Computed values

Crystal & Space group & Theory & Result \\
\hline
La$_2$RuRh$_3$ & P6$_3$/mmc, #194 & DFT (r2SCAN) & mean Bader basin volume (La) 19.5 Å³; mean Bader basin volume (Ru) 18.2 Å³; mean Bader basin volume (Rh) 18.4 Å³ \\
Sr(AsF$_6$)(BF$_4$) & Pnma, #62 & DFT (r2SCAN) & mean Bader basin volume (Sr) 16.3 Å³; mean Bader basin volume (B) 1.0 Å³; mean Bader basin volume (As) 5.0 Å³; mean Bader basin volume (F) 14.9 Å³ \\
GdCo5P3 & Pnma & DFT (r2SCAN) & mean Bader basin volume (Gd) 14.6 Å³; mean Bader basin volume (Co) 10.5 Å³; mean Bader basin volume (P) 14.1 Å³ \\
CaYAg$_6$ & Pm$\bar{3}$, #200 & DFT (r2SCAN) & mean Bader basin volume (Ca) 12.8 Å³; mean Bader basin volume (Y) 15.3 Å³; mean Bader basin volume (Ag) 22.3 Å³ \\
ThOSe & P4/nmm & DFT (r2SCAN) & mean Bader basin volume (Th) 18.5 Å³; mean Bader basin volume (O) 11.7 Å³; mean Bader basin volume (Se) 27.4 Å³ \\
ZrRhCu$_4$ & F$\bar{4}$3m, #216 & DFT (r2SCAN) & mean Bader basin volume (Zr) 13.0 Å³; mean Bader basin volume (Rh) 18.5 Å³; mean Bader basin volume (Cu) 12.0 Å³ \\
Y2IrO6 & P21/c & DFT (r2SCAN) & mean Bader basin volume (Y) 12.4 Å³; mean Bader basin volume (Ir) 10.2 Å³; mean Bader basin volume (O) 13.7 Å³ \\
Cs$_2$NaScBi$_2$ & Ibam, #72 & r2SCAN+rVV10 & mean Bader basin volume (Cs) 44.0 Å³; mean Bader basin volume (Na) 11.2 Å³; mean Bader basin volume (Sc) 14.8 Å³; mean Bader basin volume (Bi) 63.7 Å³ \\
Ni$_4$InSb$_{12}$ & Im$\bar{3}$, #204 & DFT (r2SCAN) & mean Bader basin volume (Ni) 14.0 Å³; mean Bader basin volume (In) 24.5 Å³; mean Bader basin volume (Sb) 26.3 Å³ \\
Ba$_2$MgIr$_4$Ge$_4$ & Cmcm, #63 & DFT (r2SCAN) & mean Bader basin volume (Ba) 25.6 Å³; mean Bader basin volume (Mg) 7.4 Å³; mean Bader basin volume (Ir) 24.9 Å³; mean Bader basin volume (Ge) 18.0 Å³ \\
CaYGa$_4$ & P6/mmm, #191 & DFT (r2SCAN) & mean Bader basin volume (Ca) 15.3 Å³; mean Bader basin volume (Y) 16.8 Å³; mean Bader basin volume (Ga) 24.8 Å³ \\
Ca$_2$Ni$_6$BP & R$\bar{3}$m, #166 & DFT (r2SCAN) & mean Bader basin volume (Ca) 12.8 Å³; mean Bader basin volume (Ni) 14.2 Å³; mean Bader basin volume (B) 8.6 Å³; mean Bader basin volume (P) 17.2 Å³ \\
La2Y6Mg & Pnnm & DFT (r2SCAN) & mean Bader basin volume (La) 40.2 Å³; mean Bader basin volume (Y) 30.3 Å³; mean Bader basin volume (Mg) 34.2 Å³ \\
Cu$_2$GaSe$_2$S & Cc, #9 & DFT (r2SCAN) & mean Bader basin volume (Cu) 14.2 Å³; mean Bader basin volume (Ga) 13.8 Å³; mean Bader basin volume (Se) 27.1 Å³; mean Bader basin volume (S) 24.6 Å³ \\
TlRhUS$_3$ & Cmcm, #63 & DFT (r2SCAN) & mean Bader basin volume (Tl) 29.2 Å³; mean Bader basin volume (Rh) 17.7 Å³; mean Bader basin volume (U) 18.4 Å³; mean Bader basin volume (S) 24.6 Å³ \\
MgAl$_2$Cl$_8$ & C2/c, #15 & r2SCAN+rVV10 & mean Bader basin volume (Mg) 5.5 Å³; mean Bader basin volume (Al) 4.6 Å³; mean Bader basin volume (Cl) 32.8 Å³ \\
CaLaCu & Cmcm, #63 & DFT (r2SCAN) & mean Bader basin volume (Ca) 27.1 Å³; mean Bader basin volume (La) 39.8 Å³; mean Bader basin volume (Cu) 26.2 Å³ \\
AcScO$_3$ & Imma, #74 & DFT (r2SCAN) & mean Bader basin volume (Sc) 8.0 Å³; mean Bader basin volume (Ac) 21.0 Å³; mean Bader basin volume (O) 13.4 Å³ \\
TaNbAuZn & Cmm2, #35 & DFT (r2SCAN) & mean Bader basin volume (Ta) 17.6 Å³; mean Bader basin volume (Nb) 16.0 Å³; mean Bader basin volume (Au) 19.6 Å³; mean Bader basin volume (Zn) 13.9 Å³ \\
NaCdSe & P$\bar{1}$, #2 & r2SCAN+rVV10 & mean Bader basin volume (Na) 10.0 Å³; mean Bader basin volume (Cd) 26.4 Å³; mean Bader basin volume (Se) 36.8 Å³ \\
Ba5Ag2N2 & C2/m & r2SCAN+rVV10 & mean Bader basin volume (Ba) 36.9 Å³; mean Bader basin volume (Ag) 40.6 Å³; mean Bader basin volume (N) 23.7 Å³ \\
C$_{12}$H$_{10}$Cl$_2$HgN$_4$ & P$\bar{1}$, #2 & r2SCAN+rVV10 & mean Bader basin volume (Hg) 22.4 Å³; mean Bader basin volume (C) 10.2 Å³; mean Bader basin volume (N) 12.9 Å³; mean Bader basin volume (H) 6.3 Å³; mean Bader basin volume (Cl) 33.2 Å³ \\
Cs$_6$TeI$_2$Br$_2$ & C2/m, #12 & r2SCAN+rVV10 & mean Bader basin volume (Cs) 42.3 Å³; mean Bader basin volume (Te) 69.3 Å³; mean Bader basin volume (I) 64.3 Å³; mean Bader basin volume (Br) 49.0 Å³ \\
GaUI6 & C2/m & r2SCAN+rVV10 & mean Bader basin volume (Ga) 18.9 Å³; mean Bader basin volume (U) 21.3 Å³; mean Bader basin volume (I) 47.7 Å³ \\
ordered AgTe$_{0.5}$SeS$_{0.5}$ & Cc, #9 & r2SCAN+rVV10 & mean Bader basin volume (Ag) 20.1 Å³; mean Bader basin volume (Te) 22.9 Å³; mean Bader basin volume (Se) 25.7 Å³; mean Bader basin volume (S) 23.3 Å³ \\
La$_2$TiCo$_{16}$ & R3m, #160 & DFT (r2SCAN) & mean Bader basin volume (La) 19.4 Å³; mean Bader basin volume (Ti) 9.5 Å³; mean Bader basin volume (Co) 12.9 Å³ \\
K$_2$Mg$_5$Pb$_3$ & I4/mmm, #139 & DFT (r2SCAN) & mean Bader basin volume (K) 26.2 Å³; mean Bader basin volume (Mg) 9.7 Å³; mean Bader basin volume (Pb) 65.9 Å³ \\
ordered Mg$_{0.25}$Cd$_{0.5}$Zn$_{0.25}$O & Imma, #74 & DFT (r2SCAN) & mean Bader basin volume (Mg) 4.8 Å³; mean Bader basin volume (Cd) 13.3 Å³; mean Bader basin volume (Zn) 9.0 Å³; mean Bader basin volume (O) 12.4 Å³ \\
La$_2$NiRh$_3$Sb$_4$ & P$\bar{4}$m2, #115 & DFT (r2SCAN) & mean Bader basin volume (La) 22.5 Å³; mean Bader basin volume (Ni) 15.8 Å³; mean Bader basin volume (Rh) 21.0 Å³; mean Bader basin volume (Sb) 22.9 Å³ \\
Sr$_4$F$_9$ & I4/mmm, #139 & DFT (r2SCAN) & mean Bader basin volume (Sr) 16.0 Å³; mean Bader basin volume (F) 14.6 Å³ \\
Sc$_3$AgAl$_3$Si$_2$ & P$\bar{6}$2m, #189 & DFT (r2SCAN) & mean Bader basin volume (Sc) 11.7 Å³; mean Bader basin volume (Ag) 29.0 Å³; mean Bader basin volume (Al) 11.4 Å³; mean Bader basin volume (Si) 29.5 Å³ \\
Ni$_2$Zn$_3$Si & Fd$\bar{3}$m, #227 & DFT (r2SCAN) & mean Bader basin volume (Ni) 12.1 Å³; mean Bader basin volume (Zn) 12.8 Å³; mean Bader basin volume (Si) 11.6 Å³ \\